1. Al(CH3)2Cl* → Al(CH3)Cl* + CH3* on the (111) face of Al3Sc, Al/Sc-terminated, with 2.5 acac nm⁻² preadsorbed, 2.03 nm² cell, acac: acetylacetonate: harmonic transition-state theory on optB88-vdW//rev-vdW-DF2 (remark: the same calculation in rev-vdW-DF2 missed its lab check on clean surfaces' barriers; the barrier may be too high, as the path starts above the reactants' lowest state; may be too fast, as any rise to the separated fragments isn't counted) lg(k_fwd/s⁻¹) at 200 °C 0.1, lg(k_fwd/s⁻¹) at 300 °C 2.3, lg(k_fwd/s⁻¹) at 400 °C 3.8, log10(reaction probability per collision from the gas) at 300 °C, site blocking by the layer ignored -3.2